DFT results

r2SCAN predicts that orthorhombic Rb2Pt3Se4 (space group Fmmm) has a crystal density of 7.088 g/cm3, a ⟨d_NN⟩ of 2.748 Å, a unit-cell parameter a of 6.603 Å, a b lattice parameter of 11.37 Å, a cell parameter along the c axis of 13.39 Å and a mean interatomic distance between selenium and its 3 nearest neighbouring atoms of 2.474 Å.
HSE06 predicts that tetragonal Zn2Cd2S2SeTe (space group P-4) (2/2 superlattice) has a crystal density of 5.090 g/cm3, a ⟨d_NN⟩ of 2.486 Å, a unit-cell parameter a of 5.872 Å, a cell parameter along the c axis of 11.85 Å, a mean interatomic distance between zinc and its 4 nearest neighbouring atoms of 2.480 Å and a mean interatomic distance between cadmium and its 4 nearest neighbouring atoms of 2.633 Å.
r2SCAN gives orthorhombic TaTiSi4 (space group F222) (1/1 superlattice) a crystal density of 6.647 g/cm3, a ⟨d_NN⟩ of 2.532 Å, a unit-cell parameter a of 4.789 Å, a b lattice parameter of 8.303 Å, a cell parameter along the c axis of 8.572 Å and a mean interatomic distance between titanium and its 10 nearest neighbouring atoms of 2.686 Å.
PBEsol gives cubic MnCoPtGa (space group F-43m) a crystal density of 12.10 g/cm3, a ⟨d_NN⟩ of 2.565 Å, a unit-cell parameter a of 5.924 Å and a mean interatomic distance between gallium and its 8 nearest neighbouring atoms of 2.565 Å.